{"compound": "LaSr2O3", "space_group": "P-3m1, No. 164", "method": "r²SCAN", "polarization contrast in reflectance at 633 nm [points]": 28, "imaginary part of the interband dielectric function averaged over 800–2500 nm": 8.4, "average C_abs/V of a small sphere in water (λ = 700–1350 nm) [μm² per μm³]": 24.0, "average C_abs/V of a small sphere in water (λ = 400–700 nm) [μm² per μm³]": 18.1}